Simulation summary

Compound  Symmetry  System  Functional  Result
Co1 Fe3 Nb2  P63/mmc, hexagonal  Cu_Fe, substituted fraction x = 1/18  r²SCAN  ΔE_sub 0.5 eV
Ge2 La3 Ni2 (100)  Immm, orthorhombic  thickness t = 4.3 Å  PBEsol  density of states within about 0.2 eV of the Fermi energy 1.150 states/eV per atom
Co1 Ni5  P2/m, monoclinic  -  EAM (force field)  volume 11 Å3/atom
ordered Mg0.5Cd0.5S0.25Te0.75 (010)  Cm, monoclinic  thickness t = 8.9 Å  PBEsol  E_surf 0.3 J m⁻²
Bi1 Te2  C2/m, monoclinic  two-dimensional crystal, N = 3 layers  r2SCAN+D3(BJ)  average distance from each atom to its closest neighbor 2.851 Å; vertical distance between the top and bottom atoms 14.03 Å; mean interlayer spacing ⟨d⟩ 5.231 Å
Mo1 N3 W2 (11-20)  P-6m2, hexagonal  thickness t = 7.1 Å  r2SCAN+rVV10  density of states within about 0.2 eV of the Fermi energy 0.496 states/eV per atom
ordered Sn0.8Ge0.2Se  I4, tetragonal  Pb_Ge, substituted fraction x = 1/4  r²SCAN  ΔE_sub -1.0 eV
Br2 Cl2 Cs2 Pb1  I4/mmm, tetragonal  -  HISS+SOC  calculated band gap 2.7 eV